Simulation summary

Formula	Space group	System	Theory	Remark	Result
Ir	Fm-3m	free-standing 1.09 nm thick (110) film, 8 atomic layers, with 9.5 H atoms/nm² adsorbed in an ordered layer on the top face, 300 K, current along [1-10], by projection on atomic spheres	r2SCAN	-	fraction of the ballistic conductance carried by layer 6 from the top 9.6 %; fraction of the ballistic conductance carried by layer 7 from the top 12.7 %; fraction of the ballistic conductance carried by layer 8 from the top 16.8 %
CoSi2	Fm-3m, No. 225	freestanding 0.31-nm-thick (111)-oriented thin film, 3 atomic layers, both faces Si-terminated and cut 0.77 Å above the next Co layer, 300 K, current along [10-1], by projection on atomic spheres	r2SCAN	-	fraction of the ballistic conductance carried by layer 1 from the top (Si) 12.4 %; fraction of the ballistic conductance carried by layer 2 from the top (Co) 75.2 %
Mo	Im-3m, No. 229	freestanding 1.1-nm-thick (100)-oriented thin film, 7 atomic layers, 300 K, current along [001], by projection on atomic spheres	r2SCAN	magnetic here, unlike the bulk, perhaps spuriously; functionals differ widely on its moments	fraction of the ballistic conductance carried by layer 1 from the top 27.0 %; fraction of the ballistic conductance carried by layer 2 from the top 6.8 %; fraction of the ballistic conductance carried by layer 3 from the top 12.9 %; fraction of the ballistic conductance carried by layer 4 from the top 6.7 %
Cu	Fm-3m, No. 225	freestanding 0.89-nm-thick (100)-oriented thin film, 5 atomic layers, 300 K, current along [011], by projection on atomic spheres	r2SCAN	-	fraction of the ballistic conductance carried by layer 1 from the top 19.4 %; fraction of the ballistic conductance carried by layer 2 from the top 20.5 %; fraction of the ballistic conductance carried by layer 3 from the top 20.3 %